Simulation summary

* fcc Cu with interstitial N at its Σ5 (210)[001] symmetric tilt grain boundary, 0.14 nm² of boundary per N atom, tensile test along the boundary normal at T = 0 K, in-plane lattice constants held fixed, 30-site bicrystal, shortest in-plane dimension 3.6 Å, boundary separation 12 Å: DFT-PBEsol (remark: not checked against measurements) last normal stress before it first gives way 12.4 GPa